First-principles data

According to DFT (PBEsol), hexagonal AlSiTi6 (P-6m2, #187) has a C33 of 256.2 GPa, a C44 of 63.61 GPa and a VRH Poisson's ratio of 0.378. According to DFT (PBEsol), trigonal C4HfSiTa2 (P3m1, #156) has a C33 of 364.6 GPa, a C44 of 31.15 GPa, a VRH Poisson's ratio of 0.361, a longitudinal acoustic velocity (polycrystalline average) of 5.433 km/s, an aggregate shear-wave velocity VS of 2.532 km/s and an elastic-constant Debye temperature TD of 357.4 K. At the DFT (PBEsol) level, IrAgCu6 (P4/mmm) shows a C33 of 218.3 GPa, a C44 of 92.37 GPa, a VRH Poisson's ratio of 0.354, a longitudinal acoustic velocity (polycrystalline average) of 4.741 km/s, an aggregate shear-wave velocity VS of 2.254 km/s and an elastic-constant Debye temperature TD of 326.1 K. According to DFT (PBEsol), tetragonal C2CuNa (P4/mmm, #123) has a C33 of 458.7 GPa, a C44 of 3.20 GPa and a VRH Poisson's ratio of 0.287. According to DFT (PBEsol), tetragonal AsLaOTa (P4/nmm, #129) has a C33 of 135.2 GPa, a C44 of 59.94 GPa and a VRH Poisson's ratio of 0.317. At the DFT (PBEsol) level, Ti4TaPd3 (P4/mmm) shows a C33 of 220.7 GPa, a C44 of 83.15 GPa, a VRH Poisson's ratio of 0.374, a longitudinal acoustic velocity (polycrystalline average) of 4.993 km/s, an aggregate shear-wave velocity VS of 2.238 km/s and an elastic-constant Debye temperature TD of 300.8 K. According to rVV10, trigonal S3Se3Ti2Zr (P3m1, #156) has a C33 of 45.66 GPa, a C44 of 12.07 GPa and a VRH Poisson's ratio of 0.243. According to hybrid DFT (HSE06), tetragonal Al2Pt5Y (I4/mmm, #139) has a C33 of 270.4 GPa, a C44 of 93.30 GPa, a VRH Poisson's ratio of 0.315, a longitudinal acoustic velocity (polycrystalline average) of 4.476 km/s, an aggregate shear-wave velocity VS of 2.328 km/s and an elastic-constant Debye temperature TD of 309.8 K. According to HISS, hexagonal BNb2P (P63/mmc, #194) has a C33 of 462.1 GPa, a C44 of 230.4 GPa, a VRH Poisson's ratio of 0.217, a longitudinal acoustic velocity (polycrystalline average) of 8.180 km/s, an aggregate shear-wave velocity VS of 4.919 km/s and an elastic-constant Debye temperature TD of 675.0 K. At the hybrid DFT (HSE06) level, tetragonal CoMo2Nb3 (P4/mmm, #123) shows a C33 of 404.6 GPa, a C44 of 24.11 GPa, a VRH Poisson's ratio of 0.386, a longitudinal acoustic velocity (polycrystalline average) of 5.641 km/s, an aggregate shear-wave velocity VS of 2.435 km/s and an elastic-constant Debye temperature TD of 327.1 K. According to hybrid DFT (HSE06), tetragonal CdOSc2Zr (P4/mmm, #123) has a C33 of 229.2 GPa, a C44 of 70.36 GPa, a VRH Poisson's ratio of 0.240, a longitudinal acoustic velocity (polycrystalline average) of 6.023 km/s, an aggregate shear-wave velocity VS of 3.522 km/s and an elastic-constant Debye temperature TD of 448.1 K. According to DFT (PBEsol), tetragonal Al8NiZr2 (P4/mmm, #123) has a C33 of 194.5 GPa, a C44 of 65.28 GPa, a VRH Poisson's ratio of 0.248, a longitudinal acoustic velocity (polycrystalline average) of 6.946 km/s, an aggregate shear-wave velocity VS of 4.019 km/s and an elastic-constant Debye temperature TD of 524.0 K. At the DFT (PBEsol) level, BiAlO3 (R-3) shows a C33 of 16.86 GPa, a C44 of 17.22 GPa, a VRH Poisson's ratio of 0.212, a longitudinal acoustic velocity (polycrystalline average) of 3.553 km/s, an aggregate shear-wave velocity VS of 2.148 km/s and an elastic-constant Debye temperature TD of 292.4 K. At the hybrid DFT (HSE06) level, tetragonal Sc2ZnZr3 (P4/mmm, #123) shows a C33 of 106.5 GPa, a C44 of 51.82 GPa, a VRH Poisson's ratio of 0.303, a longitudinal acoustic velocity (polycrystalline average) of 4.926 km/s, an aggregate shear-wave velocity VS of 2.616 km/s and an elastic-constant Debye temperature TD of 309.8 K. According to rev-vdW-DF2, trigonal P2Se3 (diphosphorus triselenide) (P-3m1, #164) has a C33 of 47.22 GPa, a C44 of 8.66 GPa and a VRH Poisson's ratio of 0.277. At the rVV10 level, Ge3Bi2S6 (R3m) shows a C33 of 41.36 GPa, a C44 of 20.08 GPa and a VRH Poisson's ratio of 0.296. According to DFT (PBEsol), LaScPd2Ga2 (P-3m1) has a C33 of 106.7 GPa, a C44 of 6.85 GPa, a direction-averaged Drude plasma frequency of 3.904 eV, a basal-plane Drude plasma energy ħω_p of 3.897 eV, a free-carrier plasma energy in the c direction of 3.918 eV and a ⟨ρλ⟩ (orientational average) of 15.49 10⁻¹⁶ Ω m². According to DFT (PBEsol), hexagonal CrIr3Mn3V (P-6m2, #187) has a C33 of 584.7 GPa, a C44 of 161.2 GPa, a VRH Poisson's ratio of 0.279, a longitudinal acoustic velocity (polycrystalline average) of 6.186 km/s, an aggregate shear-wave velocity VS of 3.425 km/s and an elastic-constant Debye temperature TD of 492.6 K. According to DFT (PBEsol), hexagonal Hf4N2SZn (P-6m2, #187) has a C33 of 282.1 GPa, a C44 of 127.7 GPa, a VRH Poisson's ratio of 0.252, a longitudinal acoustic velocity (polycrystalline average) of 5.123 km/s, an aggregate shear-wave velocity VS of 2.949 km/s and an elastic-constant Debye temperature TD of 399.0 K. At the PBE0-1/3 level, tetragonal CdSTe4Zn4 (I-4, #82) shows a C33 of 73.16 GPa, a C44 of 32.13 GPa, a VRH Poisson's ratio of 0.299, a longitudinal acoustic velocity (polycrystalline average) of 3.920 km/s, an aggregate shear-wave velocity VS of 2.099 km/s and an elastic-constant Debye temperature TD of 230.4 K. At the DFT (r2SCAN) level, tetragonal LaMg3Y2 (P4/mmm, #123) shows a C33 of 47.39 GPa, a C44 of 36.07 GPa and a VRH Poisson's ratio of 0.289. According to rVV10, trigonal CdGa2HfO6 (P-3m1, #164) has a C33 of 245.7 GPa, a C44 of 62.36 GPa and a VRH Poisson's ratio of 0.352. According to PBEsol+D3(BJ), NaGeO6I (P312) has a C33 of 60.28 GPa, a C44 of 22.01 GPa, a VRH Poisson's ratio of 0.266, a longitudinal acoustic velocity (polycrystalline average) of 5.121 km/s, an aggregate shear-wave velocity VS of 2.893 km/s and an elastic-constant Debye temperature TD of 415.8 K. According to DFT (PBEsol), Hf4AlC2Se (P-6m2) has a C33 of 287.5 GPa, a C44 of 127.0 GPa, a VRH Poisson's ratio of 0.196, a longitudinal acoustic velocity (polycrystalline average) of 5.331 km/s, an aggregate shear-wave velocity VS of 3.280 km/s and an elastic-constant Debye temperature TD of 428.7 K. At the DFT (PBEsol) level, TaNb2Mo5 (I4/mmm) shows a C33 of 440.9 GPa, a C44 of 85.44 GPa, a VRH Poisson's ratio of 0.315, a longitudinal acoustic velocity (polycrystalline average) of 5.948 km/s, an aggregate shear-wave velocity VS of 3.094 km/s and an elastic-constant Debye temperature TD of 408.6 K. According to DFT (PBEsol), rhombohedral Al3La2Pt (R-3m, #166) has a C33 of 142.4 GPa, a C44 of 47.00 GPa, a direction-averaged Drude plasma frequency of 4.098 eV, a basal-plane Drude plasma energy ħω_p of 3.909 eV, a free-carrier plasma energy in the c direction of 4.452 eV and a ⟨ρλ⟩ (orientational average) of 16.18 10⁻¹⁶ Ω m². According to hybrid DFT (HSE06), Ag2CuSbTe4 (I-42m) has a C33 of 56.77 GPa, a C44 of 21.31 GPa, a VRH Poisson's ratio of 0.335, a longitudinal acoustic velocity (polycrystalline average) of 3.216 km/s, an aggregate shear-wave velocity VS of 1.602 km/s and an elastic-constant Debye temperature TD of 169.3 K. At the HISS level, tetragonal HfHg2Zr3 (P4mm, #99) shows a C33 of 143.1 GPa, a C44 of 106.2 GPa, a VRH Poisson's ratio of 0.281, a longitudinal acoustic velocity (polycrystalline average) of 4.333 km/s, an aggregate shear-wave velocity VS of 2.392 km/s and an elastic-constant Debye temperature TD of 282.3 K. At the DFT (PBEsol) level, tetragonal GeNbTi (I4/mmm, #139) shows a C33 of 320.8 GPa, a C44 of 77.48 GPa, a VRH Poisson's ratio of 0.298, a longitudinal acoustic velocity (polycrystalline average) of 6.095 km/s, an aggregate shear-wave velocity VS of 3.271 km/s and an elastic-constant Debye temperature TD of 431.6 K. At the DFT (PBEsol) level, trigonal CZr6 (P-31m, #162) shows a C33 of 173.0 GPa, a C44 of 42.03 GPa, a highest phonon frequency at q = 0 for the cell used in the calculation of 556.7 cm⁻¹, a VRH Poisson's ratio of 0.305, a longitudinal acoustic velocity (polycrystalline average) of 5.127 km/s and an aggregate shear-wave velocity VS of 2.715 km/s. According to DFT (PBEsol), tetragonal Ge2NbSb2Zr (P4mm, #99) has a C33 of 246.9 GPa, a C44 of 91.94 GPa, a VRH Poisson's ratio of 0.208, a longitudinal acoustic velocity (polycrystalline average) of 5.442 km/s, an aggregate shear-wave velocity VS of 3.303 km/s and an elastic-constant Debye temperature TD of 403.1 K. According to DFT (PBEsol), Ta2Mo3VC3 (P3m1) has a C33 of 485.4 GPa, a C44 of 128.4 GPa, a VRH Poisson's ratio of 0.268, a longitudinal acoustic velocity (polycrystalline average) of 6.542 km/s, an aggregate shear-wave velocity VS of 3.683 km/s and an elastic-constant Debye temperature TD of 526.4 K.